Computed values

rev-vdW-DF2 run on α-cristobalite SiO2(101) with 4.9 NH2 per nm², band of the twist of CH2 bonded to C and N (3 modes per cell) at the reacting site after the step N-H* + Hf(NEtMe)4 → N-Hf(NEtMe)3* + HNEtMe, 1.6 nm² cell (remark: not checked against measurements; one of several forms of this termination; the product may have lower forms) finished: infrared band strength per cell for out-of-plane polarisation = 15 km/mol